A Zn atom (bonded to 4 O at 1.91 to 2.03 Å) in amorphous indium zinc oxide with an atomic In:Zn ratio of 2:1 (quenched structure 1, no defects) was studied in r2SCAN (remark: such values missed their lab check; a learned potential made the glass), where its C_Q (e²qQ/h) of ⁶⁷Zn equals -21.4 MHz and its quadrupolar asymmetry equals 0.12.
Within r2SCAN+rVV10, the reaction Si-C + H2O → Si-OH + H-C of one molecule with one Si-C bond in amorphous SiBCN with 8 at.% H (Si₂₈B₂₄N₅₄C₈H₁₀ model) (at one 1.82 Å bond picked for a low transition state, with the attacked Si bonded to 3 N and 1 C, and the leaving C to 1 B and 2 Si at angles of 106° and 133° to the bond, in the product) (remark: the glass is a bond-switching model; other bonds change too; the attacked bond doesn't fully break) is found to have an atoms-in-molecules (AIM) charge on the Si undergoing attack of 3.08 e, an atoms-in-molecules (AIM) net charge of the leaving carbon of -2.06 e, a Bader charge on the O atom of the molecule of -1.40 e and a partial charge (Bader) on the transferred H of 0.07 e.